DFT results

When a (001)-oriented monoclinic Sr$_2$Pt$_2$Al$_3$ surface [C2/m] (film thickness 19.4 Å) is calculated with hybrid DFT (HSE06) (remark: doubtful: it includes the strain energy of another functional's geometry), the E$_{surf}$ is 1.03 J m-2. We ran PET-MAD-S 1.6 (machine-learned potential) on the (010) surface of LaRuSi2 [P21/m] (4.1 Å film) and found that its E$_{surf}$ is 1.35 J m-2. When a (111)-oriented cubic La$_6$CSb$_2$ surface [Fm-3m] (film thickness 11.5 Å) is calculated with hybrid DFT (HSE06) (remark: doubtful: it includes the strain energy of another functional's geometry), the E$_{surf}$ is 0.62 J m-2. We ran hybrid DFT (HSE06) on a (001)-oriented monoclinic HfTiN surface [C2/m] (film thickness 19.4 Å) (remark: doubtful: it includes the strain energy of another functional's geometry) and found that its E$_{surf}$ is 1.91 J m-2. We ran EAM (force field) on a (110)-oriented tetragonal Ta$_5$W$_3$ surface [P4/mmm] (film thickness 6.8 Å) and found that its E$_{surf}$ is 2.13 J m-2. When the (001) surface of RbSb [P212121] (12.7 Å film) is calculated with vdW-DF-cx (remark: doubtful: it includes the strain energy of another functional's geometry), the E$_{surf}$ is 0.27 J m-2. We ran vdW-DF-C09 on the (010) surface of ZnSnPSb [Cc] (8.4 Å film) (remark: doubtful: it includes the strain energy of another functional's geometry) and found that its E$_{surf}$ is 0.74 J m-2. We ran DFT (LDA) on a (100)-oriented monoclinic AuCu$_2$In$_4$ surface [C2/m] (film thickness 7.1 Å) and found that its E$_{surf}$ is 1.20 J m-2. When a (001)-oriented B-Ta$_2$O$_5$ surface (film thickness 13.4 Å) is calculated with SG4 (remark: doubtful: it includes the strain energy of another functional's geometry), the E$_{surf}$ is 1.61 J m-2. When a (100)-oriented tetragonal HfGeO$_4$ surface [P-42$_1$m] (film thickness 11.6 Å) is calculated with DFT-PBEsol, the E$_{surf}$ is 1.15 J m-2. When the (001) surface of LiScSi2O6 [C2/c] (7.5 Å film) is calculated with MS-PBEl (remark: doubtful: it includes the strain energy of another functional's geometry), the E$_{surf}$ is 1.30 J m-2. When a (100)-oriented tetragonal Sc$_4$GeS$_3$ surface [I4/mmm] (film thickness 5.2 Å) is calculated with SevenNet-0 (machine-learned potential), the E$_{surf}$ is 0.49 J m-2. We ran vdW-DF2 on the (110) surface of TiFeIrGa [F-43m] (8.4 Å film) (remark: doubtful: it includes the strain energy of another functional's geometry) and found that its E$_{surf}$ is 1.55 J m-2. When a (100)-oriented tetragonal RhPdGa surface [I4mm] (film thickness 11.6 Å) is calculated with PET-OMAD-S (machine-learned potential), the E$_{surf}$ is 2.01 J m-2. We ran r2SCAN+D3(BJ)-ATM on the (100) surface of AgSn5Sb4 [I4/mmm] (12.0 Å film) and found that its E$_{surf}$ is 0.38 J m-2. When the (11-20) surface of RbScGeBr6 [P312] (3.5 Å film) is calculated with DFT (r2SCAN) (remark: doubtful: it includes the strain energy of another functional's geometry), the E$_{surf}$ is 0.15 J m-2.